1. bulk GaAs (F-43m) in which 3.7% of the gallium sites are occupied by zinc (impurity density 8.1×10²⁰ cm⁻³), without spin-orbit coupling, periodic arrangement of neutral dopant atoms, undoped bulk r2SCAN cell dimensions: TASK on r²SCAN geometries (remark: not checked against measurements) distance of EF below the VB edge (undoped host, equal number of holes, jellium countercharge) 0.263 eV